formula	symmetry	theory	result
Y2CH2	P-3m1, #164	PBEsol, quasi-harmonic to first order	mean linear thermal expansivity at 300 K calculated with the PBEsol functional 7.9 ×10⁻⁶ K⁻¹; average linear thermal expansion coefficient from 300 to 1000 K calculated with PBEsol 10.8 ×10⁻⁶ K⁻¹; PBEsol Grüneisen parameter γ at 300 K 1.18
PaRe2	I41/amd, #141	PBEsol, quasi-harmonic to first order	mean linear thermal expansivity at 300 K calculated with the PBEsol functional 4.6 ×10⁻⁶ K⁻¹; PBEsol Grüneisen parameter γ at 300 K 1.44; a-axis thermal expansion coefficient at 300 K (PBEsol) -8.4 ×10⁻⁶ K⁻¹; PBEsol linear thermal expansion coefficient along the b axis at 300 K -8.4 ×10⁻⁶ K⁻¹; axial thermal expansivity in the c direction at 300 K from DFT-PBEsol 30.5 ×10⁻⁶ K⁻¹
LuNiCd5	Cmcm	PBEsol, quasi-harmonic to first order	mean linear thermal expansivity at 300 K calculated with the PBEsol functional 19.5 ×10⁻⁶ K⁻¹; PBEsol Grüneisen parameter γ at 300 K 2.10; thermal pressure coefficient αK_T at 300 K (PBEsol) 4.38 MPa/K
NaAgTe	P4/nmm	PBEsol, quasi-harmonic to first order	mean linear thermal expansivity at 300 K calculated with the PBEsol functional 34.8 ×10⁻⁶ K⁻¹; PBEsol Grüneisen parameter γ at 300 K 2.05; thermal pressure coefficient αK_T at 300 K (PBEsol) 3.33 MPa/K
PrPd2Hg4Tl3	Amm2, #38	PBEsol, quasi-harmonic to first order	mean linear thermal expansivity at 300 K calculated with the PBEsol functional 22.9 ×10⁻⁶ K⁻¹; PBEsol Grüneisen parameter γ at 300 K 2.38; thermal pressure coefficient αK_T at 300 K (PBEsol) 4.41 MPa/K
YScAu	Pnma, #62	PBEsol, quasi-harmonic to first order	mean linear thermal expansivity at 300 K calculated with the PBEsol functional 10.6 ×10⁻⁶ K⁻¹; average linear thermal expansion coefficient from 300 to 1000 K calculated with PBEsol 10.9 ×10⁻⁶ K⁻¹; PBEsol Grüneisen parameter γ at 300 K 1.45; thermal pressure coefficient αK_T at 300 K (PBEsol) 2.57 MPa/K
Cr4AlB4	Immm	PBEsol, quasi-harmonic to first order	mean linear thermal expansivity at 300 K calculated with the PBEsol functional 6.1 ×10⁻⁶ K⁻¹; average linear thermal expansion coefficient from 300 to 1000 K calculated with PBEsol 7.9 ×10⁻⁶ K⁻¹; PBEsol Grüneisen parameter γ at 300 K 1.48; thermal pressure coefficient αK_T at 300 K (PBEsol) 4.81 MPa/K
LiCu3Zn2	P-3m1, #164	PBEsol, quasi-harmonic to first order	mean linear thermal expansivity at 300 K calculated with the PBEsol functional 20.1 ×10⁻⁶ K⁻¹; PBEsol Grüneisen parameter γ at 300 K 2.03; thermal pressure coefficient αK_T at 300 K (PBEsol) 6.40 MPa/K